[LDA] orthorhombic ScGe2 (space group Cmcm, no. 63): density of states within about 0.2 eV of the Fermi level = 0.375 states/eV per atom
[PBEsol] orthorhombic VNi (space group Cmmm, no. 65): density of states within about 0.2 eV of the Fermi level = 1.244 states/eV per atom, mean Fermi velocity = 2.309 10⁵ m/s
[r²SCAN+SOC] monoclinic VRh (space group P2/m, no. 10), +1% biaxial strain in the (001) plane: density of states within about 0.2 eV of the Fermi level = 0.715 states/eV per atom, energy relative to the unstrained cell = 3.605 meV/atom, mean in-plane stress, positive in tension = 4.148 GPa
[PBEsol] monoclinic TiRh2Al3 (space group Pm, no. 6): density of states within about 0.2 eV of the Fermi level = 0.511 states/eV per atom, shear modulus (Hill average) = 56.73 GPa, Young's modulus (Hill average) = 151.3 GPa, Drude plasma energy (mean over directions) = 2.986 eV, resistivity times mean free path, ρλ (mean over directions) = 18.21 10⁻¹⁶ Ω m², Poisson's ratio (Hill average) = 0.334
[r²SCAN+rVV10] Ti4MoCo3 (space group P4/mmm): density of states within about 0.2 eV of the Fermi level = 0.899 states/eV per atom
[r²SCAN+SOC] orthorhombic GeNb3C3Sn (space group Pmm2, no. 25), +0.5% biaxial strain in the (001) plane: density of states within about 0.2 eV of the Fermi level = 0.466 states/eV per atom
[BLYP] hexagonal BaMgAu (space group P-6m2, no. 187): density of states within about 0.2 eV of the Fermi level = 0.647 states/eV per atom, mean Fermi velocity = 5.303 10⁵ m/s
[MS-PBEl] cubic La2AgSi (space group Fm-3m, no. 225): density of states within about 0.2 eV of the Fermi level = 0.952 states/eV per atom, mean Fermi velocity = 2.320 10⁵ m/s
[r²SCAN+rVV10] orthorhombic Al5N4As (space group Imm2, no. 44): density of states within about 0.2 eV of the Fermi level = 0.089 states/eV per atom
[HSE06] AgAs3 (space group R-3m): density of states within about 0.2 eV of the Fermi level = 0.423 states/eV per atom, mean Fermi velocity = 9.684 10⁵ m/s
[HSE06] cubic YZrAl4 (space group F-43m, no. 216): density of states within about 0.2 eV of the Fermi level = 0.273 states/eV per atom
[OFR2] cubic CaPdCu4 (space group F-43m, no. 216), on the lattice of CaPdAg4: density of states within about 0.2 eV of the Fermi level = 0.349 states/eV per atom
[r²SCAN+rVV10] trigonal In2Ga2Sb3As (space group P3m1, no. 156), -3% biaxial strain in the (0001) plane: density of states within about 0.2 eV of the Fermi level = 0.065 states/eV per atom
[r²SCAN+rVV10] hexagonal RuNi2Cu (space group P-6m2, no. 187): density of states within about 0.2 eV of the Fermi level = 0.991 states/eV per atom, mean Fermi velocity = 3.451 10⁵ m/s, Drude plasma energy (mean over directions) = 6.167 eV, Drude plasma energy (in the basal plane) = 6.270 eV, Drude plasma energy (along c) = 5.954 eV, resistivity times mean free path, ρλ (mean over directions) = 6.449 10⁻¹⁶ Ω m²
[r2SCAN] tetragonal MgAuZn2 (space group I4/mmm, no. 139): density of states within about 0.2 eV of the Fermi level = 0.193 states/eV per atom, mean Fermi velocity = 11.13 10⁵ m/s, Drude plasma energy (mean over directions) = 6.894 eV, Drude plasma energy (in the basal plane) = 7.472 eV, Drude plasma energy (along c) = 5.564 eV, resistivity times mean free path, ρλ (mean over directions) = 13.41 10⁻¹⁶ Ω m²
[r2SCAN] cubic CrMn2Ru (space group Fm-3m, no. 225): density of states within about 0.2 eV of the Fermi level = 0.921 states/eV per atom, mean Fermi velocity = 2.447 10⁵ m/s, spin polarisation near the Fermi level = 62.99 %, largest spin moment on one atom = 3.735 μB